crystal, system, functional, Ge–I distance of the newly created bond at the product geometry [Å]
slab of Ge(111) whose top-layer atoms are each capped with one H, "etch step (*Ge)GeI3 → *GeI + GeI2(g) (GeI2 leaving), 1.25 nm² cell", r²SCAN+rVV10, 2.57